First-principles data

BaZnBiSb in I4/mmm | GGA-PBEsol | E_f: -0.60 eV atom⁻¹
Li2Cd2PSb in R3m | N12-SX | theoretical min. direct gap: 0.482 eV
MgScNO in Pbcm, pressurized to 4.5 GPa | HSE | volume per atom: 12.0 A^3/atom
C10H10FeN4O10 in P-1, pressurized to 3 GPa | rVV10 | maximum site-projected spin moment: 3.482 μ_B
MgTlO6I in P312 | SevenNet-0 (machine-learned potential) (remark: without LO-TO splitting) | top zone-centre optical mode: 637 cm⁻¹
Ca2Al3Ga5 in Amm2, +3% (010) biaxial strain | r²SCAN | theoretical E_gap: 0.00 eV
Tl2NaSmCl6 in Fm-3m | PET-OMat-S (machine-learned potential) (remark: without LO-TO splitting) | top zone-centre optical mode: 284 cm⁻¹
Ca2Ir3Si in R-3m | HSEsol | density of states N(E) averaged over approximately EF ± 0.2 eV: 0.406 states/eV per atom
Mo6AgSe8 Chevrel phase | HSE03+SOC | theoretical E_gap: 0.00 eV; vs experimental value: band gap 0 eV (Chevrel phase, a metal, no gap)
Ge2Sn3ZnO6 in P4mm, pressurized to 0.5 GPa | GW (G0W0@r2SCAN) | theoretical E_gap: 1.30 eV
Au2Ga2S3Se in R3m | rev-vdW-DF2 | density of states N(E) averaged over approximately EF ± 0.2 eV: 0.329 states/eV per atom
TiW3Co8 in P-4m2 | GGA-PBEsol | E_f: -0.09 eV atom⁻¹